Compound	Case	Functional	Remark	Result
clean amorphous InGaZnO₄ surface	C atom (bonded to 3 H and N; one of 2 alike) of intact adsorbed SiMe3(NMe2), adsorption density 0.86 nm⁻²	r2SCAN ΔSCF on r2SCAN+rVV10 geometries	not checked against measurements; one small patch, and a learned potential made the glass	C 1s BE shift referenced to C attached to 3 H and one N in TMSDMA vapor 0.39 eV; C 1s core-level shift in the initial-state approximation, referenced to C bonded to 3 H and N in gaseous Me3SiNMe2 1.68 eV; final-state contribution to the C 1s core-level shift relative to C bonded to 3 H and N in gas-phase SiMe3(NMe2) -1.29 eV
SiO₂(101) (α-cristobalite, 4.9 F nm⁻²)	C atom (bonded to 3 H and Si; one of 3 alike) of intact adsorbed SiMe3(NMe2), adsorption density 0.61 nm⁻²	r2SCAN ΔSCF on r2SCAN+rVV10 geometries	not checked against measurements	C 1s BE shift referenced to C attached to 3 H and one Si in TMSDMA vapor 0.81 eV; C 1s core-level shift in the initial-state approximation, referenced to C bonded to 3 H and Si in gaseous Me3SiNMe2 1.52 eV; final-state contribution to the C 1s core-level shift relative to C bonded to 3 H and Si in gas-phase SiMe3(NMe2) -0.71 eV
hydroxylated monoclinic HfO₂(1̄11) surface (2.3 terminal OH/nm², 2.3 bridging OH/nm²)	C atom (bonded to 3 H and Si; one of 6 alike) of intact adsorbed SiMe3(NHSiMe3), adsorption density 0.76 nm⁻²	PBEsol ΔSCF on r2SCAN+rVV10 geometries	not checked against measurements	core-level C 1s binding-energy shift (relative to C bonded to 3 H and Si in gaseous SiMe3(NHSiMe3)) -0.25 eV
bare RuAl(110)	C atom (bonded to O and Co, and to 2 Ru and Al of the surface; one of 2 alike) of intact adsorbed CoCp(CO)2, coverage 1.00 per nm²	r2SCAN ΔSCF on r2SCAN+rVV10 geometries	not checked against measurements	vacuum-referenced C 1s binding-energy shift ΔEb (adsorbate-free work function φ added) from C attached to O and Co in gaseous (η⁵-C₅H₅)Co(CO)₂ -2.73 eV; initial-state part of the C 1s shift (relative to C bonded to O and Co in gaseous CoCp(CO)2, after adding the adsorbate-free surface's work function) 0.52 eV; final-state (screening) part of the C 1s shift (relative to C bonded to O and Co in gaseous CoCp(CO)2, after adding the adsorbate-free surface's work function) -3.25 eV